Relaxed structures from a DFT study of interstitial O near the interface of amorphous HfO2 on amorphous InGaZnO4

They can include metastable forms and reference structures, such as a clean host or a free molecule. Learned potentials proposed many of the starting structures, and made any amorphous part.

A periodic cell (Ga20Hf40In20O161Zn20, charge +1, net moment 1 μB), relaxed in HSE06:
261
Lattice="11 0 0 0 11 0 0 0 26.3517" pbc="T T T"
O 7.855 1.158 0.109
O 6.061 8.462 0.097
In 1.755 9.358 0.191
O 4.346 5.838 0.416
O 5.01 0.166 0.529
Ga 0.872 4.364 0.666
O 3.472 8.406 0.767
Zn 5.151 2.073 0.942
In 9.594 2.171 0.874
O 10.399 5.668 0.891
O 0.157 8.06 1.117
O 7.601 9.837 1.49
O 7.215 5.462 1.604
Zn 6.958 7.49 1.568
In 5.031 9.612 1.831
In 9.668 9.576 1.825
O 0.66 2.858 1.946
O 1.831 5.38 1.914
O 0.967 10.267 1.933
In 1.797 1.113 1.984
Zn 7.341 0.709 2.056
O 3.56 2.133 2.217
Ga 8.991 5.543 2.209
In 3.611 6.663 2.208
O 8.751 7.501 2.322
Ga 0.594 6.739 2.381
O 6.377 2.449 2.535
O 9.329 0.79 2.592
O 9.161 3.657 2.596
Zn 6.184 4.356 2.799
O 5.357 7.783 2.812
Zn 2.931 3.845 2.883
O 1.915 7.757 3.127
O 4.489 4.961 3.341
O 5.944 10.953 3.321
O 3.329 10.134 3.482
O 10.399 5.929 3.589
Zn 4.857 1.648 3.688
Ga 1.328 9.431 3.682
In 0.055 3.878 3.767
O 10.327 9.287 3.881
Zn 8.22 2.578 3.982
O 1.179 0.577 4.135
O 1.905 4.078 4.515
O 7.61 6 4.511
In 9.044 7.602 4.514
O 3.681 10.86 4.5
In 10.134 0.388 4.597
In 5.703 7.173 4.792
Ga 6.779 10.397 4.835
O 3.614 6.695 5.007
O 7.224 8.664 4.976
O 8.147 0.652 5.23
O 4.054 2.514 5.237
O 10.16 2.636 5.154
O 6.956 3.277 5.201
O 1.795 9.201 5.519
In 3.647 4.626 5.558
Ga 7.291 4.886 5.946
In 1.885 0.4 6.098
Ga 2.905 7.865 6.177
O 5.907 0.129 6.297
Zn 5.53 2.304 6.278
O 5.639 5.608 6.331
O 9.867 7.44 6.444
O 10.842 10.709 6.494
O 4.676 8.438 6.674
Zn 0.3 8.705 6.843
Ga 10.649 3.001 6.919
Ga 7.761 0.939 7.094
O 0.075 4.707 7.419
Ga 4.858 10.109 7.423
O 1.026 1.861 7.539
O 8.333 4.894 7.465
O 1.79 7.359 7.519
O 3.287 4.454 7.617
Ga 9.785 6.046 7.605
O 3.104 10.679 7.642
Zn 5.492 6.952 7.747
O 9.216 2.133 7.759
O 6.536 2.164 7.832
Zn 1.746 5.527 8.144
O 8.435 10.554 8.083
In 10.365 0.351 8.461
O 7.133 7.28 8.696
O 0.566 9.507 8.818
In 7.83 3.429 8.979
O 5.712 10.365 8.996
Zn 2.058 2.223 9.119
Ga 2.357 9.951 9.235
Ga 4.206 4.491 9.286
O 4.491 6.396 9.285
O 10.243 6.642 9.338
In 7.52 9.176 9.284
Zn 5.527 1.323 9.494
O 3.958 2.631 9.556
O 6.107 4.45 10.023
O 3.615 8.866 9.987
O 2.391 5.356 10.149
Ga 10.881 8.303 10.075
O 2.145 0.432 10.235
O 7.184 1.933 10.349
O 10.092 0.89 10.407
Ga 3.134 7.099 10.548
O 9.031 3.937 10.625
In 6.314 6.569 10.554
O 9.256 8.998 10.597
Ga 9.621 5.669 10.8
O 1.378 2.712 10.918
O 1.377 7.887 11.066
O 6.455 8.756 11.097
Ga 4.871 9.787 11.119
O 5.021 0.606 11.31
In 8.348 0.653 11.411
Zn 0.661 0.609 11.553
In 3.382 1.811 11.554
Ga 1.696 4.357 11.646
O 8.164 6.414 11.611
Zn 6.752 3.326 11.734
O 10.994 5.184 11.915
O 4.535 6.707 11.879
O 3.491 3.873 12.163
In 9.845 3.235 12.503
In 8.575 8.425 12.544
O 0.292 9.948 12.563
O 4.185 9.36 12.788
O 7.934 2.155 12.929
Ga 4.447 5.197 12.893
Ga 1.044 8.319 12.954
O 8.113 10.483 13.04
O 10.776 1.56 13.191
O 6.175 4.515 13.17
O 2.63 0.999 13.302
O 10.381 7.472 13.34
O 1.999 6.696 13.45
Zn 5.504 8.226 13.487
O 1.167 3.903 13.588
Zn 7.743 5.79 13.722
O 7.216 7.623 13.831
O 9.379 4.611 14.001
Zn 10.271 10.715 13.95
Hf 0.226 5.721 14.121
Zn 3.254 10.31 14.142
Hf 1.439 2.107 14.461
Hf 7.435 0.975 14.654
O 4.248 5.51 14.716
O 1.832 8.848 14.746
O 5.666 2.263 15.098
Hf 2.981 7.137 15.261
O 4.712 8.199 15.328
Hf 5.663 4.241 15.409
O 8.977 10.896 15.407
O 0.673 0.316 15.514
O 8.453 2.367 15.73
O 7.338 5.202 15.688
O 6.088 10.834 15.728
O 2.887 2.609 15.838
O 1.646 5.66 15.824
O 0.121 2.796 15.934
O 10.204 6.018 15.907
O 3.348 10.731 16.048
Hf 9.181 4.283 16.2
Hf 4.523 1.254 16.524
Hf 10.021 1.168 16.577
Hf 1.316 9.733 16.706
Hf 5.84 9.038 16.765
O 7.519 8.059 16.931
O 2.405 7.855 17.134
O 10.808 8.264 17.135
O 5.386 4.308 17.349
Hf 0.597 6.412 17.432
Hf 1.761 3.353 17.462
O 10.879 4.342 17.65
O 10.48 10.606 17.824
O 5.099 7.418 17.921
O 5.849 1.485 18.04
O 8.31 4.628 17.974
Hf 9.044 8.765 18.128
Hf 6.743 6.111 18.154
O 9.338 1.989 18.297
O 3.471 2.287 18.252
O 2.259 10.26 18.348
O 2.102 5.147 18.545
O 5.1 9.936 18.504
O 1.038 1.978 18.644
O 7.963 10.409 18.568
Hf 3.554 8.508 19
Hf 5.207 3.223 19.145
O 8.126 7.194 19.194
Hf 9.825 3.789 19.302
O 10.595 6.135 19.321
Hf 9.668 0.427 19.632
Hf 6.308 0.263 19.73
Hf 2.559 0.85 19.663
O 5.849 5.295 19.713
O 1.678 7.775 19.679
O 9.98 8.94 19.979
O 6.829 2.523 20.167
O 4.555 1.288 20.366
Hf 1.38 5.768 20.357
O 0.518 0.174 20.607
O 8.657 4.795 20.564
O 2.995 9.93 20.605
O 9.716 2.201 20.734
O 0.431 4.035 20.718
O 4.264 7.608 20.659
O 4.168 3.845 20.794
O 8.101 0.196 20.916
Hf 9.258 6.726 20.896
Hf 0.818 9.127 20.998
O 2.277 1.994 21.375
O 5.982 9.939 21.427
Hf 4.665 5.736 21.582
Hf 7.494 3.587 21.715
O 0.165 7.05 21.737
Hf 0.387 2.24 21.845
O 7.894 7.857 21.852
O 2.542 5.947 21.977
Hf 4.18 9.244 22.237
Hf 4.117 2.341 22.31
O 6.499 5.25 22.295
Hf 7.893 9.802 22.368
O 2.069 8.713 22.589
O 10.03 9.586 22.587
O 4.06 0.234 22.843
O 6.154 2.45 22.898
O 8.945 5.701 22.875
O 5.078 7.445 23.1
O 8.712 2.915 23.188
O 4.139 4.306 23.212
Hf 1.529 6.987 23.417
O 0.592 0.838 23.458
O 0.407 3.406 23.497
Hf 7.233 6.776 23.55
O 8.484 0.168 24.044
O 7.246 8.82 24.104
O 3.232 2.114 24.272
Hf 9.714 4.426 24.264
Hf 10.394 10.448 24.356
Hf 7.326 2.022 24.543
O 3.89 9.295 24.536
O 0.091 6.052 24.584
O 6.089 0.37 24.665
O 2.942 6.391 24.696
Hf 4.082 0.264 24.872
O 5.864 5.9 24.873
O 0.607 8.675 24.883
Hf 1.207 2.081 24.993
Hf 3.988 4.44 25.165
O 8.459 6.459 25.274
Hf 4.564 7.478 25.33
O 8.237 3.656 25.508
O 5.539 3.173 25.77
Hf 10.15 7.311 25.832
Hf 7.301 10.063 25.76
O 10.782 0.831 25.94
O 10.732 3.388 25.895
O 9.309 9.311 25.904
O 2.267 3.707 25.99
O 2.329 0.429 26.105
Zn 6.875 4.864 26.152

A periodic cell (Ga20Hf40In20O161Zn20, charge +1, net moment 1 μB), relaxed in HSE06:
261
Lattice="11 0 0 0 11 0 0 0 26.3517" pbc="T T T"
O 7.862 1.161 0.118
O 6.083 8.422 0.076
In 1.774 9.332 0.184
O 4.337 5.784 0.446
O 5.011 0.138 0.523
Ga 0.866 4.348 0.681
O 3.481 8.35 0.74
Zn 5.177 2.048 0.945
In 9.61 2.138 0.9
O 10.402 5.646 0.922
O 0.151 8.052 1.118
Zn 6.976 7.402 1.524
O 7.576 9.834 1.495
O 7.201 5.383 1.653
In 5.098 9.557 1.801
In 9.659 9.562 1.834
O 1.032 10.232 1.93
In 1.8 1.096 1.968
O 0.664 2.851 1.973
O 1.827 5.345 1.958
Zn 7.36 0.721 2.069
O 3.558 2.12 2.203
Ga 8.981 5.494 2.241
In 3.603 6.657 2.226
O 8.757 7.465 2.314
Ga 0.573 6.726 2.379
O 9.383 0.718 2.567
O 6.334 2.421 2.555
O 9.149 3.61 2.66
O 5.407 7.698 2.759
Zn 2.927 3.815 2.882
Zn 6.197 4.32 2.95
O 1.889 7.729 3.135
O 5.949 10.963 3.313
O 3.495 9.878 3.409
O 4.457 4.9 3.47
O 10.404 5.902 3.611
Zn 4.778 1.523 3.655
Ga 1.378 9.441 3.682
In 0.088 3.877 3.79
O 10.349 9.287 3.879
O 1.269 0.573 4.095
Zn 8.187 2.573 4.088
O 7.611 6.01 4.524
In 9.072 7.599 4.509
O 4.133 9.685 4.527
In 10.194 0.394 4.594
O 1.964 4.008 4.576
In 5.73 7.288 4.787
Ga 6.794 10.423 4.82
O 3.634 6.868 4.955
O 7.281 8.704 4.955
O 6.738 3.333 5.13
O 8.159 0.728 5.191
O 10.162 2.657 5.166
O 3.817 1.814 5.33
In 3.602 4.864 5.547
O 1.792 9.305 5.519
Ga 7.22 4.9 5.941
In 2.071 0.632 6.041
Ga 2.951 8.027 6.173
O 5.995 0.103 6.34
Zn 5.369 2.231 6.254
O 5.601 5.689 6.31
O 9.882 7.493 6.445
O 10.905 10.808 6.48
O 4.722 8.453 6.769
Zn 0.321 8.788 6.806
Ga 10.645 3.04 6.933
Ga 7.732 0.966 7.087
O 0.066 4.758 7.401
O 8.315 4.912 7.421
O 1.044 1.94 7.54
O 1.829 7.399 7.47
Ga 4.885 10.138 7.46
O 3.308 4.485 7.563
Ga 9.763 6.087 7.587
O 3.129 10.697 7.635
O 6.494 2.234 7.764
O 9.197 2.173 7.751
Zn 5.523 6.976 7.779
Zn 1.747 5.578 8.115
O 8.443 10.585 8.066
In 10.378 0.387 8.426
O 7.169 7.291 8.716
O 0.571 9.528 8.804
In 7.816 3.46 8.955
O 5.733 10.41 9.035
Zn 2.035 2.252 9.139
Ga 2.362 9.983 9.211
Ga 4.202 4.521 9.276
O 4.499 6.413 9.294
O 10.238 6.664 9.325
In 7.542 9.201 9.282
Zn 5.518 1.374 9.489
O 3.945 2.67 9.541
O 6.111 4.473 10.018
O 3.615 8.899 9.987
O 2.387 5.377 10.114
Ga 10.888 8.325 10.057
O 2.147 0.459 10.228
O 7.191 1.954 10.312
O 10.103 0.906 10.381
Ga 3.137 7.129 10.54
O 9.027 3.96 10.61
In 6.321 6.594 10.571
O 9.267 9.018 10.595
Ga 9.621 5.691 10.788
O 1.37 2.738 10.932
O 1.377 7.896 11.059
O 6.461 8.777 11.092
Ga 4.885 9.828 11.105
O 5.02 0.654 11.311
In 8.358 0.682 11.388
Zn 0.659 0.616 11.543
In 3.374 1.84 11.559
Ga 1.694 4.392 11.635
O 8.171 6.432 11.617
Zn 6.762 3.352 11.718
O 10.994 5.209 11.907
O 4.53 6.734 11.88
O 3.485 3.909 12.149
In 9.851 3.256 12.492
In 8.579 8.447 12.54
O 0.298 9.96 12.559
O 4.204 9.402 12.781
O 7.932 2.177 12.907
Ga 4.447 5.222 12.893
Ga 1.045 8.329 12.949
O 8.109 10.509 13.017
O 10.77 1.572 13.18
O 6.174 4.535 13.163
O 2.625 1.02 13.304
O 10.382 7.491 13.347
O 2 6.708 13.445
Zn 5.51 8.26 13.485
O 1.158 3.919 13.587
Zn 7.745 5.81 13.728
O 7.218 7.645 13.828
Zn 10.274 10.729 13.943
O 9.38 4.624 13.998
Hf 0.223 5.737 14.124
Zn 3.253 10.329 14.139
Hf 1.427 2.122 14.46
Hf 7.428 0.983 14.636
O 4.247 5.519 14.719
O 1.837 8.86 14.743
O 5.659 2.27 15.087
Hf 2.983 7.15 15.261
O 4.714 8.211 15.326
Hf 5.664 4.248 15.405
O 8.968 10.9 15.39
O 0.666 0.322 15.51
O 8.443 2.371 15.719
O 7.339 5.208 15.687
O 6.089 10.841 15.724
O 2.875 2.615 15.841
O 1.643 5.677 15.819
O 0.105 2.799 15.934
O 10.201 6.022 15.912
O 3.345 10.742 16.048
Hf 9.183 4.283 16.2
Hf 4.523 1.263 16.522
Hf 10.008 1.166 16.57
Hf 1.316 9.741 16.706
Hf 5.843 9.044 16.768
O 7.52 8.06 16.933
O 2.407 7.863 17.134
O 10.811 8.267 17.138
O 5.387 4.302 17.344
Hf 0.599 6.415 17.436
Hf 1.76 3.351 17.471
O 10.882 4.345 17.651
O 10.479 10.609 17.818
O 5.1 7.419 17.918
O 5.848 1.481 18.041
O 8.312 4.628 17.974
Hf 9.045 8.762 18.133
Hf 6.744 6.111 18.155
O 9.337 1.99 18.292
O 3.471 2.287 18.254
O 2.259 10.262 18.351
O 2.103 5.147 18.547
O 5.102 9.932 18.51
O 7.964 10.408 18.566
O 1.038 1.98 18.656
Hf 3.553 8.507 19.004
Hf 5.209 3.221 19.145
O 8.126 7.192 19.198
Hf 9.827 3.788 19.302
O 10.594 6.133 19.324
Hf 9.67 0.427 19.631
Hf 6.309 0.259 19.735
Hf 2.559 0.847 19.669
O 5.848 5.292 19.711
O 1.676 7.773 19.684
O 9.98 8.941 19.982
O 6.83 2.518 20.169
O 4.554 1.282 20.369
Hf 1.379 5.766 20.361
O 0.518 0.171 20.61
O 8.657 4.79 20.569
O 2.993 9.925 20.612
O 9.717 2.199 20.731
O 0.43 4.034 20.724
O 4.264 7.604 20.663
O 4.17 3.838 20.796
O 8.105 0.189 20.917
Hf 9.255 6.717 20.903
Hf 0.816 9.124 21.008
O 2.275 1.99 21.384
O 5.984 9.932 21.432
Hf 4.666 5.729 21.587
Hf 7.498 3.577 21.72
O 0.162 7.039 21.745
Hf 0.384 2.237 21.85
O 7.893 7.843 21.86
O 2.542 5.94 21.981
Hf 4.182 9.234 22.243
Hf 4.119 2.335 22.313
O 6.5 5.239 22.299
Hf 7.899 9.789 22.368
O 2.071 8.698 22.596
O 10.04 9.575 22.59
O 4.057 0.226 22.847
O 6.158 2.442 22.899
O 8.94 5.689 22.891
O 5.08 7.427 23.108
O 8.723 2.897 23.186
O 4.139 4.296 23.212
Hf 1.523 6.973 23.425
O 0.59 0.83 23.461
O 0.408 3.398 23.509
Hf 7.226 6.763 23.569
O 8.492 0.157 24.051
O 7.257 8.814 24.102
O 3.24 2.117 24.282
Hf 9.709 4.413 24.273
Hf 10.398 10.435 24.363
Hf 7.332 2.014 24.544
O 3.901 9.28 24.539
O 0.086 6.037 24.601
O 6.098 0.36 24.663
O 2.935 6.363 24.703
Hf 4.089 0.253 24.876
O 5.857 5.875 24.893
O 0.605 8.658 24.885
Hf 1.207 2.067 24.997
Hf 3.98 4.407 25.167
O 8.447 6.465 25.298
Hf 4.552 7.449 25.339
O 8.217 3.664 25.492
O 5.537 3.143 25.764
Hf 10.144 7.301 25.845
Hf 7.304 10.053 25.758
O 10.719 3.367 25.914
O 9.31 9.307 25.917
O 10.797 0.812 25.952
O 2.255 3.69 26.004
O 2.334 0.413 26.091
Zn 6.831 4.814 26.195

A periodic cell (Ga20Hf40In20O161Zn20), relaxed in HSE06:
261
Lattice="11 0 0 0 11 0 0 0 26.3517" pbc="T T T"
O 7.876 1.172 0.103
O 6.044 8.497 0.109
In 1.699 9.387 0.2
O 4.32 5.861 0.403
O 5.027 0.165 0.554
Ga 0.831 4.331 0.681
O 3.427 8.426 0.737
In 9.627 2.116 0.932
O 10.376 5.658 0.87
Zn 5.107 2.081 0.967
O 0.157 8.025 1.098
O 7.711 9.845 1.467
O 7.182 5.503 1.579
Zn 6.926 7.563 1.599
In 9.7 9.508 1.846
O 0.636 2.814 1.949
O 1.81 5.363 1.906
In 4.82 9.668 1.929
O 0.805 10.296 1.899
Zn 7.272 0.675 2.033
In 1.833 1.067 2.148
O 3.539 2.196 2.221
Ga 8.963 5.563 2.203
In 3.588 6.677 2.185
O 8.728 7.499 2.338
Ga 0.589 6.722 2.385
O 6.325 2.441 2.569
O 9.156 3.712 2.565
O 9.174 0.973 2.735
Zn 6.122 4.348 2.692
O 5.311 7.817 2.812
Zn 2.927 3.887 2.913
O 1.913 7.763 3.095
O 4.49 5.023 3.321
O 3.138 10.353 3.261
O 5.95 10.904 3.324
O 10.396 5.941 3.593
Zn 4.729 1.556 3.74
Ga 1.359 9.451 3.656
Zn 8.157 2.539 3.834
In 0.022 3.864 3.77
O 10.316 9.283 3.903
O 1.069 0.623 4.136
O 1.879 4.099 4.524
O 7.617 5.97 4.498
In 9.033 7.596 4.534
O 3.624 10.983 4.478
In 10.087 0.393 4.656
In 5.688 7.108 4.76
Ga 6.732 10.352 4.868
O 3.601 6.681 5.043
O 7.183 8.613 4.998
O 10.169 2.647 5.187
O 8.137 0.526 5.322
O 4.08 2.599 5.282
O 7.08 3.186 5.253
O 1.804 9.194 5.486
In 3.616 4.632 5.605
Ga 7.316 4.838 5.923
In 1.974 0.398 6.01
Zn 5.587 2.29 6.25
Ga 2.916 7.888 6.189
O 5.868 0.131 6.312
O 5.657 5.562 6.327
O 9.867 7.447 6.461
O 10.891 10.704 6.515
O 4.678 8.417 6.713
Zn 0.306 8.726 6.829
Ga 10.683 3.007 6.924
Ga 7.784 0.935 7.123
Ga 4.845 10.1 7.431
O 1.062 1.863 7.525
O 0.077 4.717 7.458
O 8.327 4.904 7.474
O 1.788 7.392 7.532
Ga 9.779 6.051 7.616
O 3.094 10.663 7.642
O 3.259 4.474 7.661
Zn 5.521 6.924 7.734
O 9.245 2.138 7.779
O 6.547 2.151 7.851
Zn 1.733 5.564 8.169
O 8.455 10.579 8.158
In 10.411 0.37 8.46
O 7.15 7.275 8.704
O 0.566 9.512 8.848
In 7.85 3.425 8.972
O 5.703 10.351 9.015
Zn 2.084 2.231 9.099
Ga 2.357 9.951 9.229
Ga 4.212 4.498 9.301
O 4.512 6.399 9.296
In 7.524 9.171 9.293
O 10.244 6.651 9.353
Zn 5.548 1.322 9.489
O 3.978 2.636 9.563
O 6.119 4.448 10.038
O 3.612 8.867 9.997
Ga 10.883 8.312 10.091
O 2.17 0.435 10.238
O 2.404 5.373 10.175
O 10.121 0.903 10.415
O 7.205 1.932 10.354
O 9.035 3.943 10.632
In 6.327 6.565 10.555
Ga 3.147 7.109 10.561
O 9.258 9.001 10.623
Ga 9.629 5.672 10.808
O 1.399 2.719 10.91
O 1.379 7.883 11.083
O 6.459 8.749 11.107
Ga 4.882 9.797 11.101
O 5.044 0.614 11.317
In 8.37 0.642 11.396
In 3.398 1.811 11.545
Zn 0.687 0.614 11.552
O 8.171 6.41 11.627
Zn 6.765 3.323 11.729
Ga 1.708 4.358 11.654
O 0 5.181 11.924
O 4.55 6.711 11.898
O 3.506 3.87 12.171
In 9.849 3.231 12.498
In 8.574 8.424 12.557
O 0.312 9.955 12.568
O 4.19 9.368 12.774
O 7.948 2.15 12.928
Ga 4.462 5.192 12.897
Ga 1.052 8.321 12.959
O 8.12 10.487 13.038
O 10.793 1.567 13.195
O 6.188 4.507 13.177
O 2.644 1.005 13.3
O 10.389 7.475 13.352
O 2.007 6.695 13.457
Zn 5.5 8.214 13.46
O 1.186 3.908 13.592
Zn 7.75 5.789 13.722
O 7.214 7.622 13.841
Zn 10.284 10.722 13.944
O 9.39 4.608 14.003
Hf 0.235 5.721 14.123
Zn 3.268 10.312 14.135
Hf 1.454 2.109 14.459
Hf 7.446 0.972 14.645
O 4.258 5.505 14.722
O 1.843 8.848 14.747
O 5.676 2.258 15.098
Hf 2.991 7.135 15.263
O 4.718 8.2 15.315
Hf 5.674 4.236 15.41
O 8.99 10.894 15.4
O 0.688 0.318 15.51
O 8.463 2.364 15.723
O 7.347 5.2 15.688
O 6.101 10.83 15.725
O 2.901 2.609 15.84
O 1.656 5.656 15.828
O 0.133 2.797 15.932
O 10.213 6.016 15.909
O 3.359 10.732 16.041
Hf 9.193 4.279 16.198
Hf 4.536 1.251 16.527
Hf 10.032 1.167 16.57
Hf 1.325 9.735 16.703
Hf 5.85 9.031 16.754
O 7.528 8.05 16.921
O 2.415 7.856 17.133
O 10.818 8.262 17.127
O 5.396 4.301 17.349
Hf 0.607 6.412 17.435
Hf 1.773 3.354 17.462
O 10.89 4.339 17.651
O 10.497 10.604 17.808
O 5.11 7.413 17.909
O 5.864 1.485 18.041
O 8.319 4.617 17.967
Hf 6.751 6.102 18.15
Hf 9.05 8.759 18.119
O 9.344 1.974 18.289
O 3.482 2.286 18.254
O 2.27 10.267 18.342
O 2.11 5.146 18.548
O 5.111 9.933 18.491
O 1.047 1.984 18.645
O 7.971 10.402 18.551
Hf 3.562 8.509 18.996
Hf 5.218 3.221 19.155
O 8.134 7.19 19.189
Hf 9.838 3.764 19.297
O 10.6 6.141 19.313
Hf 9.685 0.406 19.629
Hf 6.319 0.259 19.725
Hf 2.569 0.85 19.669
O 5.853 5.294 19.707
O 1.681 7.776 19.671
O 9.988 8.972 19.957
O 6.841 2.525 20.177
O 4.567 1.287 20.364
Hf 1.381 5.769 20.358
O 8.656 4.775 20.538
O 0.541 0.168 20.599
O 4.266 7.601 20.643
O 3.014 9.932 20.597
O 9.745 2.179 20.718
O 0.428 4.04 20.724
O 4.177 3.84 20.8
O 8.108 0.186 20.903
Hf 9.26 6.695 20.892
Hf 0.819 9.126 20.993
O 2.285 1.996 21.38
O 5.991 9.931 21.414
Hf 4.662 5.74 21.587
Hf 7.509 3.587 21.729
O 0.162 7.05 21.727
O 7.913 7.843 21.847
Hf 0.395 2.235 21.861
O 2.543 5.948 21.973
Hf 4.188 9.248 22.239
Hf 4.126 2.343 22.327
O 6.495 5.242 22.291
Hf 7.898 9.789 22.358
O 2.075 8.716 22.575
O 10.04 9.58 22.559
O 4.079 0.242 22.844
O 8.935 5.656 22.843
O 6.17 2.453 22.909
O 5.078 7.435 23.073
O 8.76 2.869 23.154
O 4.136 4.303 23.22
Hf 1.531 6.995 23.419
O 0.602 0.826 23.455
O 0.425 3.393 23.509
Hf 7.228 6.768 23.544
O 8.487 0.152 24.02
O 7.218 8.818 24.085
O 3.234 2.106 24.283
Hf 9.715 4.408 24.252
Hf 10.394 10.425 24.344
Hf 7.371 1.992 24.528
O 3.919 9.298 24.5
O 0.09 6.035 24.553
O 6.099 0.375 24.686
O 2.944 6.411 24.684
Hf 4.092 0.26 24.884
O 5.857 5.926 24.872
O 0.617 8.656 24.862
Hf 1.205 2.05 25.016
Hf 3.954 4.451 25.175
O 8.465 6.456 25.231
Hf 4.571 7.498 25.333
O 8.178 3.688 25.416
O 5.487 3.215 25.824
Hf 10.152 7.292 25.806
O 9.305 9.263 25.834
Hf 7.304 10.043 25.768
O 10.771 0.788 25.922
O 10.688 3.348 25.9
O 2.224 3.718 25.97
O 2.337 0.404 26.093
Zn 6.844 4.861 26.147
